Simulation summary

Within ωB97X-D3(BJ), the reactant complex of the gas-phase ligand exchange Ru(CH2CHCH2)2(cod) + Al(CH3)3 → Ru(CH2CHCH2)(CH3)(cod) + Al(CH2CHCH2)(CH3)2 (singlet; cod: 1,5-cyclooctadiene) is found to have an aluminum–carbon distance for the bond that the reaction forms of 2.58 angstrom and an Al-C Mayer bond order (bond formed by the reaction) of 0.31.